N on O's site next to Ti on Zr's site in monoclinic ZrO2 [P21/c] (charge 0, spin 1/2, on the O site with 3 Zr at a mean 2.09 Å, about C1 symmetry, nucleus: O with 3 Zr at 2.05 to 2.16 Å, 2.83 Å from the atom with the most spin) was studied in DD-PBE0 on HSE06 geometries (remark: this charge is never the stable one), where its isotropic ¹⁷O hyperfine coupling a equals -4.92 MHz, its axial ¹⁷O hyperfine coupling b (A∥ = a + 2b) equals -3.92 MHz, its quadrupole coupling eQVzz/h of ¹⁷O equals -0.55 MHz and its net spin on the atom (in its Voronoi cell) equals 0.023 electrons.
Within DD-PBE0 on HSE06 geometries, a nearest-neighbor Lu_Hf–Lu_Hf pair in baddeleyite-type hafnium oxide (charge -1, spin 1/2, about C1 symmetry, nucleus: O with 2 Hf at 2.01 to 2.03 Å and 1 Lu at 2.25 Å, 2.79 Å from the atom with the most spin) (remark: this charge is never the stable one) is found to have an isotropic ¹⁷O hyperfine coupling a of -2.40 MHz, an axial ¹⁷O hyperfine coupling b (A∥ = a + 2b) of -4.09 MHz, a quadrupole coupling eQVzz/h of ¹⁷O of 1.03 MHz and a net spin on the atom (in its Voronoi cell) of 0.021 electrons.
Within PBEsol on HSE06 geometries, the point defect Mn_Al in α-alumina (charge 0, spin 2, about C1 symmetry, nucleus: O with 3 Al at 1.88 to 2.01 Å and 1 Mn at 1.95 Å, 1.95 Å from the atom with the most spin) is found to have an isotropic ¹⁷O hyperfine coupling a of 0.62 MHz, an axial ¹⁷O hyperfine coupling b (A∥ = a + 2b) of 1.57 MHz, a quadrupole coupling eQVzz/h of ¹⁷O of 2.69 MHz and a net spin on the atom (in its Voronoi cell) of 0.002 electrons.
A nearest-neighbor Al_Hf–W_Hf pair in ordered Hf0.5Zr0.5O2 [Pc, #7] (polar orthorhombic phase, Hf and Zr in alternate (001) planes, charge -1, spin 1, about C1 symmetry, nucleus: O with 1 W at 1.98 Å and 2 Zr at 2.03 to 2.12 Å, 1.98 Å from the atom with the most spin) was studied in PBEsol on HSE06 geometries, where its isotropic ¹⁷O hyperfine coupling a equals 2.07 MHz, its axial ¹⁷O hyperfine coupling b (A∥ = a + 2b) equals -2.46 MHz, its quadrupole coupling eQVzz/h of ¹⁷O equals -2.26 MHz and its net spin on the atom (in its Voronoi cell) equals 0.073 electrons.
A nearest-neighbor Ge_Si–Sn_Si pair in alpha-quartz silica [P3_221, #154] (charge -1, spin 1/2, about C1 symmetry, nucleus: O with 1 Si at 1.58 Å and 1 Sn at 1.98 Å, 1.98 Å from the atom with the most spin) was studied in DD-PBE0 on HSE06 geometries (remark: a lower, rearranged state exists), where its isotropic ¹⁷O hyperfine coupling a equals -38.4 MHz, its axial ¹⁷O hyperfine coupling b (A∥ = a + 2b) equals -2.85 MHz, its quadrupole coupling eQVzz/h of ¹⁷O equals -5.14 MHz and its net spin on the atom (in its Voronoi cell) equals 0.019 electrons.
F on O's site next to La on Zr's site in ZrSiO4 [I41/amd] (charge -1, spin 1/2, about Cs symmetry, nucleus: O with 1 Si at 1.61 Å and 2 Zr at 2.18 to 2.21 Å, 2.21 Å from the atom with the most spin, mean of 2 alike) was studied in r2SCAN on HSE06 geometries (remark: this charge is never the stable one; in a test radical the isotropic part was over 25% off the all-electron value), where its isotropic ¹⁷O hyperfine coupling a equals 2.14 MHz and its axial ¹⁷O hyperfine coupling b (A∥ = a + 2b) equals -1.26 MHz.
Os on Mg's site in MgO [Fm-3m] (charge +3, spin 3/2, about Oh symmetry, nucleus: O with 1 Os at 1.96 Å and 5 Mg at 2.17 to 2.33 Å, 1.96 Å from the atom with the most spin, mean of 6 alike) was studied in r2SCAN on HSE06 geometries (remark: in a test radical the isotropic part was over 25% off the all-electron value), where its isotropic ¹⁷O hyperfine coupling a equals -6.75 MHz and its axial ¹⁷O hyperfine coupling b (A∥ = a + 2b) equals 3.95 MHz.
Within r2SCAN on HSE06 geometries, a nearest-neighbor Hf_Ge–H_i pair in hexagonal germanium dioxide (charge 0, spin 1/2, about C1 symmetry, nucleus: O with 2 Ge at 1.73 to 1.78 Å, 1.78 Å from the atom with the most spin) (remark: this charge is never the stable one; in a test radical the isotropic part was over 25% off the all-electron value) is found to have an isotropic ¹⁷O hyperfine coupling a of -40.0 MHz and an axial ¹⁷O hyperfine coupling b (A∥ = a + 2b) of -3.91 MHz.